compound & theory & remark & reaction energy (each species adsorbed separately) [eV] \\
\hline
breakdown of MoO(C2H5)F3 already adsorbed on molybdenum (110) into MoOF3* and C2H5* & optB88-vdW//rev-vdW-DF2 & this method puts whole depositions too far uphill & -0.56 \\